Calculated properties

[PBEsol ΔSCF on r2SCAN+rVV10 geometries] surface of dried amorphous SiO2, with exposed Si atoms under strain and 1.4 free OH per square nanometre, C atom (bonded to 3 H and C; 1.1 Å above the adsorbate-free surface's top heavy atom; one of 2 alike) of intact adsorbed SiH2(NEt2)2, areal coverage of 0.69 per square nanometer (remark: its lab check passed, but had no case like this; one small patch, and a learned potential made the glass; the surface is metastable, as it has a lower form; at best metastable, as a reacted form is lower): core-level C 1s binding energy (from the vacuum level of the adsorbate-free surface, calibrated to one measured line) = 290.65 eV
[PBEsol ΔSCF on r2SCAN+rVV10 geometries] a-HfO2 with OH coverage of 6.7 nm⁻², C atom (bonded to 3 H and C; one of 2 alike) of intact adsorbed HNEt2, areal coverage of 0.84 per square nanometer (remark: its lab check passed, but had no case like this; one small patch, and a learned potential made the glass): core-level C 1s binding energy (from the vacuum level of the adsorbate-free surface, calibrated to one measured line) = 289.60 eV
[PBEsol ΔSCF on r2SCAN+rVV10 geometries] amorphous Al2O3 with 7.2 OH per nm², C atom (bonded to 3 H and N; one of 10 alike) of intact adsorbed Ta(NMe2)5, coverage 0.45 per nm² (remark: its lab check passed, but had no case like this; one small patch, and a learned potential made the glass; the surface is metastable, as it has a lower form; partly dissociated, with a bond stretched by over 18%; at best metastable, as a reacted form is lower; a bond of the surface opens): core-level C 1s binding energy (from the vacuum level of the adsorbate-free surface, calibrated to one measured line) = 290.24 eV